First-principles data

compound & space group & system & experiment & functional & remark & result \\
\hline
GeNiSi & F-43m & (110) surface, 3.9 Å film & - & LDA & - & work function 4.77 eV \\
(001) cubic ReSTe surface & No. 216 & 15.0 Å thick & - & PBEsol & - & work function 4.76 eV \\
trigonal YScGaN3 & No. 156 & Si_Ga, substitution level 1/4 & - & PBEsol & - & calculated largest energy gap near the Fermi level 0.350 eV; calculated highest occupied to lowest unoccupied eigenvalue gap 0.000 eV \\
(100) orthorhombic CdAl2 surface & No. 71 & 13.0 Å thick & - & PBEsol & - & surface energy σ 0.84 J/m2 \\
CdBiS2Br & C2/m & As substituting for S (4-fold site), 1 in 12 & - & LDA & doubtful & total spin magnetic moment of the cell 0.108 μ_B; largest atomic spin magnetic moment 0.052 μ_B \\
hexagonal Li3Sb & No. 194 & - & band gap = 1.0 eV (hexagonal, n-type photocathode) & HSEsol & - & calculated largest energy gap near the Fermi level 0.867 eV; calculated highest occupied to lowest unoccupied eigenvalue gap 0.867 eV \\
tetragonal CoZrP2 & No. 129 & Hf_Zr, Hf doping level: 12.5% & - & PBEsol & - & DOS within ~0.4 eV of E_F 0.626 states/eV per atom \\
InGa3N4 & P-43m & - & - & PBE & doubtful: it includes the strain energy of another functional's geometry & formation energy referenced to the F-43m phases of InN and GaN 30.22 meV/atom \\